Calculated properties

At the r²SCAN level, the barium zirconium technetium antimonide BaZr4Tc3Sb in I4/mmm shows a modulus of elasticity in shear of 39 GPa and a tensile modulus of 97 GPa. At the r²SCAN level, Sr3Nb4O12 in Pnma shows a modulus of elasticity in shear of 79 GPa and a tensile modulus of 198 GPa. At the PBEsol level, the lanthanum cobalt phosphide LaCo2P4 in I4/mmm shows a modulus of elasticity in shear of 65 GPa and a tensile modulus of 170 GPa. At the r²SCAN level, the palladium selenide Pd37Se30 in Pm-3m shows a modulus of elasticity in shear of 33 GPa and a tensile modulus of 90 GPa. According to r²SCAN, C1 Hf2 N2 Zr1 in P4/nmm has a modulus of elasticity in shear of 188 GPa and a tensile modulus of 456 GPa. At the r²SCAN level, the cobalt vanadium nitride Co2VN3 in Imm2 shows a modulus of elasticity in shear of 54 GPa and a tensile modulus of 145 GPa. At the r²SCAN level, ordered Mg0.25Cd0.75O in Cmmm shows a modulus of elasticity in shear of 62 GPa and a tensile modulus of 163 GPa. According to r²SCAN, Hf4 Se1 Si5 in Cmcm has a modulus of elasticity in shear of 94 GPa and a tensile modulus of 228 GPa. At the r²SCAN level, intermetallic Nb5WOs2 in P-4m2 shows a modulus of elasticity in shear of 116 GPa and a tensile modulus of 303 GPa. According to PBEsol, the titanium nitride Ti5N4 in I4/m has a modulus of elasticity in shear of 148 GPa and a tensile modulus of 370 GPa. Experimentally, TiN0.8 (alloy, Fm-3m) has a Young's modulus of 408 GPa (film, 298 K, approximate composition, 5 um magnetron-sputtered coating on steel, nanoindentation). At the r²SCAN level, intermetallic La3GdNi4 in P3m1 shows a modulus of elasticity in shear of 9 GPa and a tensile modulus of 25 GPa. According to r²SCAN, Co2ZrGe in P63/mmc has a modulus of elasticity in shear of 87 GPa and a tensile modulus of 219 GPa. At the r²SCAN+rVV10 level, the silver gallium telluride AgGa3Te5 in P213 shows a modulus of elasticity in shear of 15 GPa and a tensile modulus of 38 GPa. At the r²SCAN level, the manganese titanium tungsten selenide MnTiW4Se12 in P-6 shows a modulus of elasticity in shear of 22 GPa and a tensile modulus of 55 GPa. At the r²SCAN+rVV10 level, CuMg2InSe4 in Cm shows a modulus of elasticity in shear of 18 GPa and a tensile modulus of 49 GPa. According to r²SCAN, intermetallic ZrPt in P4/nmm has a modulus of elasticity in shear of 48 GPa and a tensile modulus of 128 GPa. According to r²SCAN, pentacopper silicide in C2/m has a modulus of elasticity in shear of 56 GPa and a tensile modulus of 151 GPa. At the PBEsol level, Rh5Pd2 in R-3m shows a modulus of elasticity in shear of 123 GPa and a tensile modulus of 321 GPa. At the r²SCAN level, Ni2SiO4 in Pnma shows a modulus of elasticity in shear of 80 GPa and a tensile modulus of 206 GPa. Experiment gives Ni2SiO4 (Pnma) a shear modulus of 80.7 GPa (olivine, single crystal, 298 K, Hill average of single-crystal constants, Brillouin scattering). At the r²SCAN level, the lanthanum tin oxide La2SnO in P3121 shows a modulus of elasticity in shear of 20 GPa and a tensile modulus of 54 GPa. At the r²SCAN level, the niobium cobalt phosphide NbCo4P2 in P42/mnm shows a modulus of elasticity in shear of 113 GPa and a tensile modulus of 290 GPa. At the r²SCAN level, Gd3 H1 K3 N1 O5 in Cmc21 shows a modulus of elasticity in shear of 45 GPa and a tensile modulus of 113 GPa. At the r²SCAN level, intermetallic Zr2Pd9Hg in P4/mmm shows a modulus of elasticity in shear of 68 GPa and a tensile modulus of 179 GPa. According to r²SCAN+rVV10, elemental tin in P43212 has a modulus of elasticity in shear of 28 GPa and a tensile modulus of 68 GPa. In the lab, Sn (I41/amd) shows a shear modulus of 18.4 GPa (cast). In the lab, Sn (β (tetragonal), I41/amd) shows a Young's modulus of 44 GPa. At the r²SCAN+D4 level, yttrium tritelluride in Cmcm shows a modulus of elasticity in shear of 24 GPa and a tensile modulus of 60 GPa. At the r²SCAN+rVV10 level, the rubidium hafnium zirconium nitride RbHf2Zr2N5 in R-3m shows a modulus of elasticity in shear of 104 GPa and a tensile modulus of 262 GPa. According to LDA, ordered Cd0.25Zn0.75In0.5Al0.5AsS in P1 has a modulus of elasticity in shear of 32 GPa and a tensile modulus of 83 GPa. At the r²SCAN level, Sr9Mg4Sb9 in Pbam shows a modulus of elasticity in shear of 21 GPa and a tensile modulus of 52 GPa. According to r²SCAN+U, α-manganese(II) pyrovanadate has a modulus of elasticity in shear of 34 GPa and a tensile modulus of 91 GPa. At the r²SCAN+rVV10 level, the strontium calcium tin telluride SrCa2SnTe4 in I4/mmm shows a modulus of elasticity in shear of 25 GPa and a tensile modulus of 62 GPa. At the r²SCAN level, Hf5Pb2B8 in P-6m2 shows a modulus of elasticity in shear of 75 GPa and a tensile modulus of 184 GPa. According to r²SCAN, langbeinite sulfate of potash magnesia has a modulus of elasticity in shear of 39 GPa and a tensile modulus of 96 GPa.